Calculated properties

anatase (TiO₂), Co atom occupying a Ti lattice site, charge 0, spin 1/2, about C2v symmetry, nucleus: Ti with 6 O at 1.92 to 2.00 Å, 3.03 Å from the atom with the most spin, mean of 2 alike by r²SCAN on HSE06 geometries (remark: hardly checked against measurements for such a metal; a lower, rearranged state exists; in a test radical the isotropic part was over 25% off the all-electron value) => ⁴⁷Ti isotropic hyperfine coupling constant -3.27 MHz, axial component of the ⁴⁷Ti hyperfine tensor, (A∥ − a_iso)/2 -0.33 MHz
tetragonal SrTiO₃ in I4/mcm, Co atom occupying a Ti lattice site, charge -1, spin 2, about C1 symmetry, nucleus: Ti with 6 O at 1.87 to 2.04 Å, 3.88 Å from the atom with the most spin by DD-PBE0 on HSE06 geometries (remark: hardly checked against measurements for such a metal; the ground state is unsure; some of the distortion may be the host's own) => ⁴⁷Ti isotropic hyperfine coupling constant -1.67 MHz, axial component of the ⁴⁷Ti hyperfine tensor, (A∥ − a_iso)/2 -0.30 MHz
monoclinic HfO₂ in P2₁/c, Lu–Ti defect pair (Lu_Hf–Ti_Hf), charge 0, spin 1/2, about C1 symmetry, nucleus: Ti with 7 O at 1.82 to 2.24 Å, part of the defect, 2.08 Å from the atom with the most spin by PBEsol on HSE06 geometries (remark: transition-metal guests' couplings missed their lab check; much of the isotropic part may be the PAW potential's error; the orbital term is left out, and may be large) => ⁴⁷Ti isotropic hyperfine coupling constant 2.24 MHz
β-Si₃N₄, P–Ti defect pair (P_Si–Ti_Si), charge 0, spin 1/2, about C1 symmetry, nucleus: Ti with 4 N at 1.91 to 1.98 Å, part of the defect and with the most spin by r²SCAN on HSE06 geometries (remark: transition-metal guests' couplings missed their lab check; much of the isotropic part may be the PAW potential's error; the orbital term is left out, and may be large; in a test radical the isotropic part was over 25% off the all-electron value) => ⁴⁷Ti isotropic hyperfine coupling constant 15.4 MHz